Calculated properties

Task: estimate the r2SCAN meta-GGA result for tetragonal In6Rh4La in I-42m, no. 121.
Answer: energy of formation -0.53 eV per atom

Task: estimate the r2SCAN meta-GGA result for the (101) surface of Ti5In4Al in P4/mmm (5.8 Å film).
Answer: surface energy 1.77 J/m²

Q: What does r2SCAN meta-GGA give for the Li(i) (q = 0) defect in orthorhombic ordered Mg0.5Cd0.25Hg0.25Te in Amm2, no. 38 (32-atom cell, from the pure elements)?
A: The defect formation energy is -0.19 eV.

Task: estimate the HSE06 hybrid DFT result for cubic AuPdLaCa (110) in F-43m, no. 216 (10.2 Å film) (remark: doubtful: it includes the strain energy of another functional's geometry).
Answer: surface energy 0.75 J/m²

Task: estimate the PET-OMat-S (machine-learned potential) result for trigonal ordered Zr0.5Ti0.5NbN2 in P3m1, no. 156.
Answer: volume 10.9 Å³ per atom

Q: What does DFT (PBEsol) give for NbPdGe in Pnma?
A: The density of states within about 0.4 eV of the Fermi level is 0.597 states/eV per atom, the shear modulus (Hill average) is 69.26 GPa, the Young's modulus (Hill average) is 186.0 GPa, the highest zone-centre vibration of the computed cell is 271.3 cm⁻¹, the Poisson's ratio (Hill average) is 0.343 and the longitudinal speed of sound in a polycrystal is 5.471 km/s.

Q: What does HSE06 hybrid DFT give for the Al(Zn) defect in tetragonal Zn2SrP2 in I4/mmm, no. 139 (1 in 10) (remark: doubtful: it includes the strain energy of another functional's geometry)?
A: The substitution energy is 0.40 eV.

Task: estimate the r²SCAN+rVV10 result for a two-dimensional crystal of rhombohedral Tl2O in R-3m, no. 166 (1 layer).
Answer: ionization potential 5.04 eV

Q: What does DFT (PBEsol) give for the Y(La) defect in tetragonal Al4NiLa2Ge2 in I4/mmm, no. 139 (1 in 8) (remark: doubtful: it relaxed to a cell whose proportions differ from the given one's by over 8%)?
A: The density of states within about 0.4 eV of the Fermi level is 0.421 states/eV per atom.

Q: What does PBEsol+SOC give for hexagonal Fe3Zr2Si (10-10) in P6_3/mmc, no. 194 (4.3 Å film)?
A: The net moment is 0.77 μB per atom.

Task: estimate the DFT (PBEsol) result for tetragonal Ni4SrP2 (001) in P4_2/mnm, no. 136 (7.0 Å film).
Answer: surface energy 1.61 J/m²

Task: estimate the rev-vdW-DF2 result for tetragonal Sc5CN4 (001) in I4/m, no. 87 (6.7 Å film).
Answer: work function 4.32 eV